Sr₂CaMoO₆ (space group No. 225) by GGA-PBEsol => mass per unit volume 4.891 g/cc, average nearest-neighbor distance ⟨dNN⟩ 2.134 Å, a-axis length 8.208 Å, average of the 12 shortest interatomic distances from the Sr site 2.906 Å
PbAl₂SnO₆ (space group No. 155) by r2SCAN meta-GGA => mass per unit volume 7.415 g/cc, average nearest-neighbor distance ⟨dNN⟩ 1.976 Å, a-axis length 5.291 Å, unit cell dimension c 13.19 Å, average of the 3 shortest interatomic distances from the Pb site 2.398 Å
CdCo₃O₄ (space group No. 6) by GGA-PBEsol (remark: not the ground state) => mass per unit volume 6.137 g/cc, average nearest-neighbor distance ⟨dNN⟩ 1.950 Å, a-axis length 5.346 Å, unit cell dimension b 3.193 Å, unit cell dimension c 5.599 Å, cell angle beta (conventional cell) 90.66 degrees
Fe₃PdN (space group No. 221), -2.4% (001) biaxial strain by GGA-PBE => mass per unit volume 8.566 g/cc, average nearest-neighbor distance ⟨dNN⟩ 2.056 Å, shortest N nearest-neighbour distance 1.883 Å, longest N–X distance (X = first-shell neighbor) 1.968 Å, out-of-plane strain ε⊥ for the (001) orientation 2.035 %